compound	case	theory	remark	SD of the initial-state Ti 2p CLS over atomic sites [eV]
monoclinic ZrO2(010) between TiN(001) electrodes	mean line of the regular Ti atoms inside the electrode in a stack	PBEsol on r2SCAN geometries	one small model of the interface; the stack has a lower, rebuilt form	0.02